DFT results

Formula  Symmetry  System  Method  Remark  Result
Al4Co2CuNi  P4/mmm  neutral Va_Al center, 32-atom cell  DFT-r2SCAN  -  electronic density of states near the Fermi level (within about 0.4 eV) 0.347 states/eV per atom; spin polarization near the Fermi level -5.61 %; total spin magnetic moment of the cell 7.442 μB; largest single-site spin moment (m_max) 0.971 μB
O2SrZn  P3_121  (10-10)-oriented surface, 16.3 Å film  DFT-PBEsol  -  EA 2.28 eV
In3Pd2Sc3  P-62m  (10-10)-oriented surface, 12.8 Å film  DFT-HSE06  -  electronic density of states near the Fermi level (within about 0.2 eV) 0.595 states/eV per atom
AuLaZn2  Cmcm  (001)-oriented surface, 6.8 Å film  DFT-HSE06  -  electronic density of states near the Fermi level (within about 0.2 eV) 0.436 states/eV per atom
Si4Sn3  C2/m  neutral Sn_i center, 42-atom cell  DFT (LDA)  doubtful: the cell, or its vacuum, may be too small for this result  electronic density of states near the Fermi level (within about 0.4 eV) 0.146 states/eV per atom
Mo3B4  Immm  -  SevenNet-0 (machine-learned potential)  -  cell volume per atom 9.9 Å³ per atom
beta-CN2Sr  -  (11-20)-oriented surface, 5.9 Å film  DFT-HSE06  -  EA 1.29 eV
AlC3Zr4  P6_3/mmc  neutral Zr_i center, 48-atom cell, from the pure elements  DFT-r2SCAN  doubtful  E_form 0.28 eV
VPtB  Cmcm  (001) surface, 10.2 Å film  SOGGA  -  electronic density of states near the Fermi level (within about 0.2 eV) 0.823 states/eV per atom
LaYAgCu  P4mm  (110) surface, 10.0 Å film  DFT-r2SCAN  -  vacuum work function 2.96 eV
CuGa2Pd3  P4/mmm  (110)-oriented surface, 8.9 Å film  TM  -  electronic density of states near the Fermi level (within about 0.2 eV) 0.392 states/eV per atom
AgAuPd2Pt7  Cm  -  PET-OMat-S (machine-learned potential)  -  GH 44.43 GPa; Hill Young's modulus EH 124.0 GPa; highest Gamma-point phonon wavenumber of the calculated cell 182.6 1/cm; excess enthalpy over a mechanical mixture of C2/m Pd2Au8Ag and C2/m Pd2Pt8Ag 21.07 meV atom⁻¹; ν (Hill average) 0.396; longitudinal sound velocity vl (polycrystalline) 3.796 km s⁻¹
Ta3W2Mo2  P-1  (010) surface, 6.0 Å film  DFT-PBEsol  -  electronic density of states near the Fermi level (within about 0.2 eV) 1.321 states/eV per atom
LiFeW2O8  C2/c  neutral O vacancy (site 3 of 4), 48-atom cell, from the pure elements  DFT-HSE06  not the ground state; doubtful: it includes the strain energy of another functional's geometry  E_form 3.76 eV
Al3InO4  Amm2  -  SG4  -  static k value 9.6
Ca3Mg4Sc  P4/mmm  Ba_Ca center (next to 5 Ca, 8 Mg and 1 Sc), 1 in 12  DFT (LDA)  doubtful: it includes the strain energy of another functional's geometry  energy of substitution 0.16 eV